Relaxed structures from a DFT study of these cases:
- HfCl4 adsorbed on a full inhibitor layer of (dimethylamino)trimethylsilane (bound by SiMe3(NMe2) + H* → SiC3H9* + C2H7N; 2.8 per nm²) on hydroxylated wurtzite ZnO(0001), with 5.6 bridging OH per nm²
- the reaction O-[C3H9Si]* + HfCl4 → O-HfCl3* + [C3H9Si]Cl at a full inhibitor layer of (dimethylamino)trimethylsilane (bound by SiMe3(NMe2) + H* → SiC3H9* + C2H7N; 2.8 per nm²) on hydroxylated wurtzite ZnO(0001), with 5.6 bridging OH per nm²
- the reaction O-H* + HfCl4 → O-HfCl3* + HCl at a full inhibitor layer of (dimethylamino)trimethylsilane (bound by SiMe3(NMe2) + H* → SiC3H9* + C2H7N; 2.8 per nm²) on hydroxylated wurtzite ZnO(0001), with 5.6 bridging OH per nm²
- the reaction HfCl4 → HfCl3* + Cl* at a full inhibitor layer of (dimethylamino)trimethylsilane (bound by SiMe3(NMe2) + H* → SiC3H9* + C2H7N; 2.8 per nm²) on hydroxylated wurtzite ZnO(0001), with 5.6 bridging OH per nm²
- HfCl4 adsorbed on a full inhibitor layer of (dimethylamino)trimethylsilane (bound by SiMe3(NMe2) + H* → SiC3H9* + C2H7N; 2.8 per nm²), less one molecule per cell, on hydroxylated wurtzite ZnO(0001), with 5.6 bridging OH per nm²
- the reaction HfCl4 → HfCl3* + Cl* at a full inhibitor layer of (dimethylamino)trimethylsilane (bound by SiMe3(NMe2) + H* → SiC3H9* + C2H7N; 2.8 per nm²), less one molecule per cell, on hydroxylated wurtzite ZnO(0001), with 5.6 bridging OH per nm²
- the reaction O-H* + HfCl4 → O-HfCl3* + HCl at a full inhibitor layer of (dimethylamino)trimethylsilane (bound by SiMe3(NMe2) + H* → SiC3H9* + C2H7N; 2.8 per nm²), less one molecule per cell, on hydroxylated wurtzite ZnO(0001), with 5.6 bridging OH per nm²
- the reaction O-[C3H9Si]* + HfCl4 → O-HfCl3* + [C3H9Si]Cl at a full inhibitor layer of (dimethylamino)trimethylsilane (bound by SiMe3(NMe2) + H* → SiC3H9* + C2H7N; 2.8 per nm²), less one molecule per cell, on hydroxylated wurtzite ZnO(0001), with 5.6 bridging OH per nm²

They can include metastable forms and reference structures, such as a clean host or a free molecule. Learned potentials proposed many of the starting structures, and made any amorphous part.

A slab (C12Cl4H48HfO72Si4Zn64), relaxed in r2SCAN+rVV10 with the first 72 atoms held:
205
Lattice="12.9027 0 0 -6.4513 11.174 0 0 0 32.5" pbc="T T F"
H -0.041 1.796 6
H 6.411 1.796 6
H -1.653 4.59 6
H 4.798 4.59 6
H -3.266 7.383 6
H 3.185 7.383 6
H -4.879 10.177 6
H 1.572 10.177 6
O -0.044 1.796 6.964
O 3.194 1.811 6.997
O 6.407 1.796 6.964
O 9.645 1.811 6.997
O -1.657 4.589 6.964
O 1.581 4.605 6.997
O 4.794 4.589 6.964
O 8.033 4.605 6.997
O -3.27 7.383 6.964
O -0.032 7.398 6.997
O 3.182 7.383 6.964
O 6.42 7.398 6.997
O -4.883 10.176 6.964
O -1.644 10.192 6.997
O 1.569 10.176 6.964
O 4.807 10.192 6.997
Zn 4.696 0.817 7.592
Zn 11.148 0.817 7.592
Zn 1.662 0.919 7.625
Zn 8.113 0.919 7.625
Zn 3.084 3.61 7.592
Zn 9.535 3.61 7.592
Zn 0.049 3.712 7.625
Zn 6.5 3.712 7.625
Zn 1.471 6.404 7.592
Zn 7.922 6.404 7.592
Zn -1.564 6.506 7.625
Zn 4.887 6.506 7.625
Zn -0.142 9.197 7.592
Zn 6.309 9.197 7.592
Zn -3.177 9.299 7.625
Zn 3.275 9.299 7.625
O 1.54 0.836 9.559
O 7.991 0.836 9.559
O 4.808 0.884 9.586
O 11.26 0.884 9.586
O -0.073 3.629 9.559
O 6.379 3.629 9.559
O 3.196 3.677 9.586
O 9.647 3.677 9.586
O -1.686 6.423 9.559
O 4.766 6.423 9.559
O 1.583 6.471 9.586
O 8.034 6.471 9.586
O -3.298 9.216 9.559
O 3.153 9.216 9.559
O -0.03 9.264 9.586
O 6.421 9.264 9.586
Zn 3.163 1.796 10.166
Zn 9.615 1.796 10.166
Zn 1.551 4.59 10.166
Zn 8.002 4.59 10.166
Zn -0.062 7.383 10.166
Zn 6.389 7.383 10.166
Zn -1.675 10.177 10.166
Zn 4.776 10.177 10.166
Zn -0.034 1.787 10.272
Zn 6.417 1.787 10.272
Zn -1.647 4.58 10.272
Zn 4.804 4.58 10.272
Zn -3.26 7.374 10.272
Zn 3.191 7.374 10.272
Zn -4.873 10.168 10.272
Zn 1.578 10.168 10.272
O 3.123 1.763 12.124
O 9.574 1.762 12.123
O 1.499 4.551 12.131
O 7.951 4.55 12.131
O -0.103 7.351 12.123
O 6.35 7.351 12.123
O -1.726 10.137 12.13
O 4.726 10.139 12.13
O -0.023 1.812 12.231
O 6.429 1.812 12.231
O -1.63 4.6 12.23
O 4.822 4.6 12.229
O -3.248 7.398 12.231
O 3.203 7.4 12.23
O -4.855 10.187 12.229
O 1.596 10.188 12.229
Zn 4.771 0.849 12.674
Zn 11.221 0.85 12.678
Zn 3.157 3.648 12.672
Zn 9.609 3.647 12.673
Zn 1.544 6.438 12.676
Zn 7.996 6.436 12.676
Zn -0.069 9.235 12.673
Zn 6.383 9.235 12.672
Zn 1.561 0.859 12.949
Zn 4.788 6.449 12.946
Zn 8.013 0.861 12.952
Zn -0.059 3.65 12.973
Zn 6.394 3.65 12.972
Zn -1.663 6.447 12.95
Zn -3.283 9.237 12.972
Zn 3.168 9.239 12.972
O 4.756 0.827 14.601
O 11.205 0.831 14.605
O 3.144 3.634 14.597
O 9.596 3.632 14.597
O 1.528 6.419 14.603
O 7.981 6.416 14.603
O -0.081 9.222 14.597
O 6.369 9.221 14.596
O 1.579 0.878 14.942
O 8.031 0.881 14.944
O -1.643 6.467 14.942
O 4.808 6.469 14.938
O -0.052 3.656 15.002
O 6.397 3.657 15
O -3.278 9.243 14.999
O 3.174 9.245 14.999
Zn 3.24 1.825 15.287
Zn 9.692 1.828 15.301
Zn 1.625 4.613 15.306
Zn 8.078 4.609 15.307
Zn 0.016 7.418 15.297
Zn 6.469 7.416 15.295
Zn -1.599 10.197 15.31
Zn 4.852 10.198 15.31
Zn -0.2 1.697 15.558
Zn 6.251 1.697 15.557
Zn -1.82 4.507 15.574
Zn 4.633 4.512 15.564
Zn -3.424 7.284 15.555
Zn 3.028 7.288 15.552
Zn -5.045 10.091 15.574
Zn 1.406 10.095 15.576
O 3.021 5.412 16.656
O 9.47 5.404 16.66
O -0.208 10.993 16.666
O 6.243 10.992 16.664
O 4.511 2.542 16.773
O 10.96 2.557 16.784
O 7.738 8.147 16.777
O 1.288 8.152 16.78
H 2.929 5.295 17.605
H 9.387 5.266 17.607
H -0.287 10.852 17.613
H 6.157 10.853 17.61
H 2.308 0.542 17.835
H 0.569 5.286 17.817
H 7.042 5.28 17.776
H -0.933 6.215 17.816
H 5.524 6.18 17.846
H -2.615 10.83 17.844
H 3.809 10.874 17.842
H 8.748 0.612 17.876
C 3.278 0.455 18.341
Si 4.176 2.11 18.31
Si 10.66 2.134 18.335
C 0.03 6.09 18.328
C 6.506 6.063 18.322
Si 0.98 7.716 18.325
Si 7.431 7.704 18.321
C 9.724 0.499 18.364
H 2.099 3.489 18.497
H 8.618 3.535 18.683
H -1.057 9.116 18.694
H 5.38 9.088 18.656
H -3.117 6.994 18.836
H 3.333 6.976 18.849
H 0.104 1.395 18.856
H 6.512 1.439 18.916
C 2.983 3.318 19.119
C 9.562 3.378 19.214
C 6.313 8.928 19.204
C -0.11 8.957 19.217
C -0.65 2.037 19.318
C 5.732 2.071 19.349
H 3.453 4.281 19.339
H 10.064 4.343 19.336
H -0.186 5.748 19.345
H 6.33 5.697 19.338
C -3.887 7.603 19.316
C 2.564 7.593 19.321
H 0.394 9.921 19.342
H 3.079 0.132 19.368
H 9.537 0.157 19.387
H -0.216 3.038 19.398
H 6.145 3.082 19.428
H -3.471 8.607 19.44
H 6.807 9.894 19.352
H 2.992 8.591 19.453
H 2.613 2.892 20.058
H 9.307 3.022 20.217
H -0.358 8.594 20.219
H 6.04 8.552 20.194
H -0.823 1.675 20.336
H -4.062 7.196 20.316
H 2.374 7.186 20.318
H 5.537 1.714 20.364
Cl 4.776 5.221 21.835
Cl 0.986 4.798 21.975
Cl 3.276 1.803 22.617
Hf 3.017 4.088 22.805
Cl 3.044 4.587 25.048

A slab (C12Cl4H48HfO72Si4Zn64), relaxed in r2SCAN+rVV10 with the first 72 atoms held:
205
Lattice="12.9027 0 0 -6.4513 11.174 0 0 0 32.5" pbc="T T F"
H -0.041 1.796 6
H 6.411 1.796 6
H -1.653 4.59 6
H 4.798 4.59 6
H -3.266 7.383 6
H 3.185 7.383 6
H -4.879 10.177 6
H 1.572 10.177 6
O -0.044 1.796 6.964
O 3.194 1.811 6.997
O 6.407 1.796 6.964
O 9.645 1.811 6.997
O -1.657 4.589 6.964
O 1.581 4.605 6.997
O 4.794 4.589 6.964
O 8.033 4.605 6.997
O -3.27 7.383 6.964
O -0.032 7.398 6.997
O 3.182 7.383 6.964
O 6.42 7.398 6.997
O -4.883 10.176 6.964
O -1.644 10.192 6.997
O 1.569 10.176 6.964
O 4.807 10.192 6.997
Zn 4.696 0.817 7.592
Zn 11.148 0.817 7.592
Zn 1.662 0.919 7.625
Zn 8.113 0.919 7.625
Zn 3.084 3.61 7.592
Zn 9.535 3.61 7.592
Zn 0.049 3.712 7.625
Zn 6.5 3.712 7.625
Zn 1.471 6.404 7.592
Zn 7.922 6.404 7.592
Zn -1.564 6.506 7.625
Zn 4.887 6.506 7.625
Zn -0.142 9.197 7.592
Zn 6.309 9.197 7.592
Zn -3.177 9.299 7.625
Zn 3.275 9.299 7.625
O 1.54 0.836 9.559
O 7.991 0.836 9.559
O 4.808 0.884 9.586
O 11.26 0.884 9.586
O -0.073 3.629 9.559
O 6.379 3.629 9.559
O 3.196 3.677 9.586
O 9.647 3.677 9.586
O -1.686 6.423 9.559
O 4.766 6.423 9.559
O 1.583 6.471 9.586
O 8.034 6.471 9.586
O -3.298 9.216 9.559
O 3.153 9.216 9.559
O -0.03 9.264 9.586
O 6.421 9.264 9.586
Zn 3.163 1.796 10.166
Zn 9.615 1.796 10.166
Zn 1.551 4.59 10.166
Zn 8.002 4.59 10.166
Zn -0.062 7.383 10.166
Zn 6.389 7.383 10.166
Zn -1.675 10.177 10.166
Zn 4.776 10.177 10.166
Zn -0.034 1.787 10.272
Zn 6.417 1.787 10.272
Zn -1.647 4.58 10.272
Zn 4.804 4.58 10.272
Zn -3.26 7.374 10.272
Zn 3.191 7.374 10.272
Zn -4.873 10.168 10.272
Zn 1.578 10.168 10.272
O 3.123 1.762 12.125
O 9.573 1.762 12.124
O 1.498 4.55 12.132
O 7.951 4.551 12.131
O -0.104 7.349 12.124
O 6.349 7.35 12.123
O -1.727 10.135 12.131
O 4.725 10.138 12.132
O -0.024 1.811 12.232
O 6.429 1.811 12.232
O -1.63 4.599 12.231
O 4.822 4.6 12.231
O -3.248 7.398 12.232
O 3.202 7.399 12.232
O -4.855 10.185 12.231
O 1.595 10.187 12.231
Zn 4.771 0.847 12.673
Zn 11.219 0.85 12.678
Zn 3.156 3.648 12.67
Zn 9.607 3.646 12.674
Zn 1.543 6.437 12.675
Zn 7.995 6.436 12.677
Zn -0.069 9.233 12.672
Zn 6.381 9.234 12.672
Zn 1.56 0.858 12.945
Zn 8.013 0.86 12.95
Zn -1.664 6.446 12.949
Zn 4.788 6.448 12.945
Zn -0.058 3.649 12.972
Zn 6.395 3.65 12.97
Zn -3.283 9.235 12.973
Zn 3.168 9.238 12.971
O 4.756 0.823 14.6
O 11.203 0.831 14.606
O 3.143 3.634 14.596
O 9.593 3.632 14.598
O 1.527 6.417 14.603
O 7.978 6.417 14.604
O -0.082 9.219 14.597
O 6.368 9.22 14.597
O 1.58 0.876 14.94
O 8.031 0.878 14.945
O -1.645 6.463 14.944
O 4.807 6.467 14.94
O -0.052 3.654 15.004
O 6.398 3.656 15.001
O -3.279 9.24 15.005
O 3.174 9.244 15.001
Zn 3.241 1.824 15.279
Zn 9.69 1.828 15.301
Zn 1.625 4.612 15.307
Zn 8.076 4.611 15.311
Zn 0.015 7.415 15.295
Zn 6.466 7.416 15.299
Zn -1.599 10.194 15.312
Zn 4.852 10.199 15.31
Zn -0.198 1.696 15.553
Zn 6.252 1.696 15.553
Zn -1.821 4.504 15.573
Zn 4.634 4.51 15.56
Zn -3.425 7.282 15.554
Zn 3.027 7.286 15.55
Zn -5.046 10.091 15.571
Zn 1.406 10.092 15.574
O 3.018 5.409 16.656
O 9.463 5.406 16.663
O -0.21 10.988 16.666
O 6.242 10.995 16.663
O 4.513 2.541 16.77
O 10.954 2.559 16.787
O 1.287 8.148 16.783
O 7.725 8.143 16.786
H 2.927 5.298 17.605
H 9.38 5.272 17.61
H -0.285 10.846 17.613
H 6.16 10.859 17.61
H 2.286 0.542 17.779
H 8.743 0.605 17.848
H 0.54 5.276 17.81
H -0.95 6.225 17.762
H 5.518 6.191 17.832
H -2.641 10.821 17.815
H 3.805 10.868 17.839
H 7.028 5.274 17.854
C 3.246 0.447 18.303
Si 4.157 2.095 18.298
Si 10.647 2.13 18.334
C -0.004 6.088 18.303
Si 0.966 7.704 18.323
Si 7.417 7.714 18.333
C 9.712 0.493 18.352
C 6.479 6.08 18.351
H 2.089 3.49 18.465
H 8.597 3.517 18.671
H -1.061 9.12 18.685
H 5.378 9.118 18.662
H 3.31 6.949 18.845
H -3.13 7.004 18.838
H 0.098 1.416 18.854
H 6.485 1.418 18.903
C 2.958 3.303 19.102
C 9.537 3.365 19.211
C -0.121 8.947 19.217
C 6.311 8.953 19.21
H 3.023 0.121 19.324
C -0.671 2.028 19.331
H 10.03 4.334 19.341
H -0.257 5.752 19.312
C -3.9 7.607 19.326
C 2.541 7.555 19.329
H 9.509 0.153 19.372
C 5.698 2.025 19.358
H 3.423 4.259 19.36
H 6.257 5.75 19.372
H 0.389 9.905 19.357
H 6.812 9.915 19.354
H -0.254 3.031 19.457
H 6.104 3.031 19.495
H 2.971 8.55 19.484
H -3.484 8.61 19.461
H 2.563 2.849 20.018
H 9.275 3.004 20.21
H -0.383 8.576 20.213
H 6.035 8.584 20.203
H -0.85 1.622 20.331
H 2.345 7.126 20.316
H -4.073 7.189 20.322
H 5.492 1.616 20.352
Cl 0.85 4.818 21.891
Cl 4.624 4.325 22.18
Cl 2.292 1.29 22.3
Hf 2.544 3.534 22.784
Cl 2.388 3.731 25.067

A slab (C12Cl4H48HfO72Si4Zn64), relaxed in r2SCAN+rVV10 with the first 72 atoms held:
205
Lattice="12.9027 0 0 -6.4513 11.174 0 0 0 32.5" pbc="T T F"
H -0.041 1.796 6
H 6.411 1.796 6
H -1.653 4.59 6
H 4.798 4.59 6
H -3.266 7.383 6
H 3.185 7.383 6
H -4.879 10.177 6
H 1.572 10.177 6
O -0.044 1.796 6.964
O 3.194 1.811 6.997
O 6.407 1.796 6.964
O 9.645 1.811 6.997
O -1.657 4.589 6.964
O 1.581 4.605 6.997
O 4.794 4.589 6.964
O 8.033 4.605 6.997
O -3.27 7.383 6.964
O -0.032 7.398 6.997
O 3.182 7.383 6.964
O 6.42 7.398 6.997
O -4.883 10.176 6.964
O -1.644 10.192 6.997
O 1.569 10.176 6.964
O 4.807 10.192 6.997
Zn 4.696 0.817 7.592
Zn 11.148 0.817 7.592
Zn 1.662 0.919 7.625
Zn 8.113 0.919 7.625
Zn 3.084 3.61 7.592
Zn 9.535 3.61 7.592
Zn 0.049 3.712 7.625
Zn 6.5 3.712 7.625
Zn 1.471 6.404 7.592
Zn 7.922 6.404 7.592
Zn -1.564 6.506 7.625
Zn 4.887 6.506 7.625
Zn -0.142 9.197 7.592
Zn 6.309 9.197 7.592
Zn -3.177 9.299 7.625
Zn 3.275 9.299 7.625
O 1.54 0.836 9.559
O 7.991 0.836 9.559
O 4.808 0.884 9.586
O 11.26 0.884 9.586
O -0.073 3.629 9.559
O 6.379 3.629 9.559
O 3.196 3.677 9.586
O 9.647 3.677 9.586
O -1.686 6.423 9.559
O 4.766 6.423 9.559
O 1.583 6.471 9.586
O 8.034 6.471 9.586
O -3.298 9.216 9.559
O 3.153 9.216 9.559
O -0.03 9.264 9.586
O 6.421 9.264 9.586
Zn 3.163 1.796 10.166
Zn 9.615 1.796 10.166
Zn 1.551 4.59 10.166
Zn 8.002 4.59 10.166
Zn -0.062 7.383 10.166
Zn 6.389 7.383 10.166
Zn -1.675 10.177 10.166
Zn 4.776 10.177 10.166
Zn -0.034 1.787 10.272
Zn 6.417 1.787 10.272
Zn -1.647 4.58 10.272
Zn 4.804 4.58 10.272
Zn -3.26 7.374 10.272
Zn 3.191 7.374 10.272
Zn -4.873 10.168 10.272
Zn 1.578 10.168 10.272
O 3.123 1.765 12.125
O 9.576 1.764 12.124
O 1.5 4.553 12.132
O 7.952 4.553 12.131
O -0.101 7.352 12.123
O 6.35 7.352 12.123
O -1.726 10.139 12.131
O 4.725 10.141 12.132
O -0.021 1.811 12.232
O 6.432 1.811 12.232
O -1.627 4.599 12.229
O 4.823 4.599 12.23
O -3.245 7.399 12.231
O 3.205 7.399 12.232
O -4.853 10.186 12.23
O 1.598 10.187 12.23
Zn 4.771 0.851 12.674
Zn 11.222 0.852 12.678
Zn 3.157 3.65 12.672
Zn 9.609 3.649 12.672
Zn 1.545 6.439 12.675
Zn 7.997 6.439 12.674
Zn -0.068 9.237 12.671
Zn 6.382 9.237 12.671
Zn 1.564 0.858 12.948
Zn 8.017 0.859 12.949
Zn -1.66 6.446 12.947
Zn 4.791 6.447 12.946
Zn -0.056 3.65 12.972
Zn 6.396 3.65 12.971
Zn -3.282 9.237 12.973
Zn 3.17 9.238 12.973
O 4.755 0.835 14.602
O 11.205 0.837 14.607
O 3.142 3.641 14.598
O 9.594 3.638 14.596
O 1.529 6.425 14.604
O 7.98 6.424 14.603
O -0.084 9.228 14.595
O 6.366 9.228 14.595
O 1.585 0.873 14.943
O 8.038 0.876 14.943
O -1.638 6.462 14.94
O 4.812 6.463 14.939
O -0.048 3.654 15.002
O 6.402 3.656 15
O -3.274 9.241 15.002
O 3.176 9.242 15.002
Zn 3.239 1.832 15.287
Zn 9.691 1.835 15.3
Zn 1.625 4.619 15.306
Zn 8.078 4.617 15.303
Zn 0.015 7.423 15.292
Zn 6.466 7.422 15.292
Zn -1.6 10.204 15.307
Zn 4.85 10.205 15.309
Zn 6.259 1.698 15.549
Zn -3.417 7.285 15.548
Zn 3.034 7.286 15.55
Zn -0.192 1.698 15.552
Zn -1.819 4.504 15.578
Zn 4.634 4.507 15.573
Zn -5.047 10.088 15.58
Zn 1.406 10.092 15.579
O 3.016 5.425 16.661
O 9.468 5.422 16.658
O -0.21 11.009 16.663
O 6.238 11.006 16.666
O 4.503 2.57 16.773
O 10.951 2.585 16.782
O 1.273 8.17 16.78
O 7.724 8.17 16.777
H 2.925 5.315 17.611
H 9.383 5.293 17.607
H -0.292 10.877 17.611
H 6.152 10.873 17.614
H 7.037 5.308 17.736
H 2.305 0.588 17.841
H 0.567 5.305 17.833
H -0.94 6.225 17.782
H -2.623 10.868 17.832
H 8.753 0.649 17.876
H 5.512 6.194 17.856
H 3.814 10.911 17.86
C 3.276 0.489 18.342
Si 4.187 2.137 18.314
Si 10.662 2.171 18.337
C 0.009 6.109 18.322
C 6.504 6.074 18.309
Si 0.951 7.74 18.324
Si 7.419 7.721 18.319
C 9.724 0.538 18.375
H 2.122 3.53 18.582
H 8.624 3.572 18.707
H -1.09 9.141 18.664
H 5.362 9.093 18.656
H 0.115 1.449 18.824
H -3.125 7.024 18.829
H 6.525 1.441 18.895
H 3.279 6.965 18.911
C 3.031 3.353 19.163
C 9.576 3.421 19.224
C 6.295 8.935 19.206
C -0.152 8.978 19.203
C -0.64 2.076 19.306
C 5.757 2.083 19.333
H 10.079 4.387 19.329
H 6.352 5.684 19.32
H -0.235 5.775 19.335
C -3.898 7.627 19.313
C 2.526 7.634 19.334
H 0.35 9.942 19.339
H 3.079 0.153 19.365
H 9.526 0.2 19.397
H -0.213 3.079 19.399
H 6.179 3.09 19.401
H 3.519 4.313 19.357
H -3.487 8.633 19.436
H 2.981 8.627 19.397
H 6.783 9.904 19.357
H 2.705 2.93 20.12
H 9.339 3.073 20.234
H -0.417 8.613 20.2
H 6.022 8.555 20.195
H -0.797 1.694 20.319
H -4.068 7.217 20.312
H 5.571 1.736 20.353
H 2.32 7.305 20.356
Cl 4.76 5.545 21.765
Cl 1.001 4.886 21.934
Cl 3.474 2.108 22.792
Hf 3.07 4.379 22.814
Cl 3.056 5.05 25.01

A slab (C12H48O72Si4Zn64), relaxed in r2SCAN+rVV10 with the first 72 atoms held:
200
Lattice="12.9027 0 0 -6.4513 11.174 0 0 0 27.5" pbc="T T F"
H -0.041 1.796 6
H 6.411 1.796 6
H -1.653 4.59 6
H 4.798 4.59 6
H -3.266 7.383 6
H 3.185 7.383 6
H -4.879 10.177 6
H 1.572 10.177 6
O -0.044 1.796 6.964
O 3.194 1.811 6.997
O 6.407 1.796 6.964
O 9.645 1.811 6.997
O -1.657 4.589 6.964
O 1.581 4.605 6.997
O 4.794 4.589 6.964
O 8.033 4.605 6.997
O -3.27 7.383 6.964
O -0.032 7.398 6.997
O 3.182 7.383 6.964
O 6.42 7.398 6.997
O -4.883 10.176 6.964
O -1.644 10.192 6.997
O 1.569 10.176 6.964
O 4.807 10.192 6.997
Zn 4.696 0.817 7.592
Zn 11.148 0.817 7.592
Zn 1.662 0.919 7.625
Zn 8.113 0.919 7.625
Zn 3.084 3.61 7.592
Zn 9.535 3.61 7.592
Zn 0.049 3.712 7.625
Zn 6.5 3.712 7.625
Zn 1.471 6.404 7.592
Zn 7.922 6.404 7.592
Zn -1.564 6.506 7.625
Zn 4.887 6.506 7.625
Zn -0.142 9.197 7.592
Zn 6.309 9.197 7.592
Zn -3.177 9.299 7.625
Zn 3.275 9.299 7.625
O 1.54 0.836 9.559
O 7.991 0.836 9.559
O 4.808 0.884 9.586
O 11.26 0.884 9.586
O -0.073 3.629 9.559
O 6.379 3.629 9.559
O 3.196 3.677 9.586
O 9.647 3.677 9.586
O -1.686 6.423 9.559
O 4.766 6.423 9.559
O 1.583 6.471 9.586
O 8.034 6.471 9.586
O -3.298 9.216 9.559
O 3.153 9.216 9.559
O -0.03 9.264 9.586
O 6.421 9.264 9.586
Zn 3.163 1.796 10.166
Zn 9.615 1.796 10.166
Zn 1.551 4.59 10.166
Zn 8.002 4.59 10.166
Zn -0.062 7.383 10.166
Zn 6.389 7.383 10.166
Zn -1.675 10.177 10.166
Zn 4.776 10.177 10.166
Zn -0.034 1.787 10.272
Zn 6.417 1.787 10.272
Zn -1.647 4.58 10.272
Zn 4.804 4.58 10.272
Zn -3.26 7.374 10.272
Zn 3.191 7.374 10.272
Zn -4.873 10.168 10.272
Zn 1.578 10.168 10.272
O 3.124 1.762 12.124
O 9.575 1.763 12.124
O 1.5 4.55 12.131
O 7.951 4.551 12.131
O -0.102 7.349 12.124
O 6.349 7.35 12.124
O -1.725 10.137 12.131
O 4.725 10.138 12.131
O -0.022 1.812 12.232
O 6.429 1.813 12.231
O -1.629 4.6 12.23
O 4.822 4.601 12.23
O -3.247 7.399 12.232
O 3.203 7.4 12.231
O -4.854 10.187 12.23
O 1.596 10.188 12.23
Zn 4.771 0.849 12.675
Zn 11.222 0.85 12.675
Zn 3.158 3.647 12.671
Zn 9.609 3.648 12.671
Zn 1.545 6.436 12.675
Zn 7.996 6.437 12.675
Zn -0.068 9.234 12.671
Zn 6.383 9.235 12.671
Zn 1.563 0.86 12.948
Zn 8.013 0.861 12.948
Zn -1.663 6.447 12.948
Zn 4.788 6.448 12.948
Zn -0.057 3.65 12.972
Zn 6.394 3.651 12.971
Zn -3.283 9.237 12.972
Zn 3.168 9.238 12.971
O 4.756 0.828 14.603
O 11.206 0.832 14.603
O 3.146 3.631 14.595
O 9.595 3.635 14.595
O 1.531 6.415 14.603
O 7.98 6.418 14.603
O -0.08 9.218 14.596
O 6.369 9.222 14.595
O 1.583 0.878 14.942
O 8.032 0.882 14.942
O -1.643 6.465 14.942
O 4.806 6.469 14.942
O -0.051 3.655 15.001
O 6.398 3.658 15.001
O -3.277 9.242 15.001
O 3.173 9.245 15.001
Zn 3.243 1.827 15.293
Zn 9.692 1.83 15.293
Zn 1.628 4.609 15.306
Zn 8.078 4.612 15.306
Zn 0.017 7.413 15.293
Zn 6.466 7.417 15.293
Zn -1.598 10.196 15.306
Zn 4.852 10.199 15.306
Zn -0.197 1.698 15.553
Zn 6.253 1.699 15.555
Zn -1.819 4.506 15.573
Zn 4.632 4.509 15.57
Zn -3.422 7.285 15.553
Zn 3.027 7.286 15.555
Zn -5.045 10.093 15.572
Zn 1.407 10.096 15.57
O 3.021 5.402 16.662
O 9.469 5.408 16.662
O -0.205 10.99 16.662
O 6.244 10.995 16.661
O 4.513 2.554 16.78
O 10.96 2.563 16.78
O 1.288 8.141 16.78
O 7.734 8.149 16.78
H 2.94 5.263 17.609
H 9.387 5.272 17.609
H -0.285 10.85 17.609
H 6.162 10.86 17.609
H 0.591 5.282 17.846
H 7.042 5.29 17.846
H -2.633 10.868 17.847
H 3.815 10.877 17.842
H 2.309 0.61 17.856
H 8.756 0.618 17.857
H -0.918 6.199 17.858
H 5.531 6.205 17.858
Si 4.216 2.13 18.33
Si 10.665 2.137 18.33
Si 0.992 7.717 18.33
Si 7.439 7.725 18.33
C 3.278 0.496 18.359
C 9.726 0.503 18.357
C 0.052 6.084 18.36
C 6.501 6.091 18.36
H 2.179 3.532 18.676
H 8.629 3.54 18.682
H -1.044 9.12 18.678
H 5.404 9.128 18.68
H 0.121 1.424 18.816
H 6.571 1.41 18.829
H -3.108 7.004 18.825
H 3.346 6.996 18.828
C 3.12 3.374 19.212
C 9.571 3.381 19.215
C -0.103 8.962 19.212
C 6.345 8.97 19.214
C -0.641 2.033 19.307
C 5.811 2.029 19.311
H 3.623 4.338 19.335
H 10.075 4.346 19.337
C -3.868 7.623 19.309
C 2.587 7.615 19.31
H 0.401 9.926 19.334
H 6.849 9.934 19.336
H 3.074 0.159 19.38
H 9.524 0.165 19.378
H -0.223 3.037 19.427
H 6.235 3.032 19.418
H -0.151 5.747 19.381
H 6.298 5.754 19.381
H -3.443 8.626 19.416
H 3.011 8.618 19.417
H 2.86 3.018 20.213
H 9.314 3.025 20.217
H -0.362 8.607 20.214
H 6.087 8.614 20.215
H -0.804 1.625 20.309
H 5.645 1.635 20.317
H -4.032 7.228 20.315
H 2.421 7.221 20.317
